Simulation summary

## GaAs, nitrogen-hydrogen pair (N_As–H_i), charge 0, spin 1/2, about C3v symmetry, nucleus: As with 4 Ga at 2.43 to 2.45 Å, 2.43 Å from the atom with the most spin, mean of 3 alike
PBEsol on HSE06 geometries results
remark: the isotropic part lacks core polarization; in a test radical the isotropic part was over 25% off the all-electron value
isotropic ⁷⁵As hyperfine coupling a: 52.3 MHz
axial ⁷⁵As hyperfine coupling b (A∥ = a + 2b): 13.2 MHz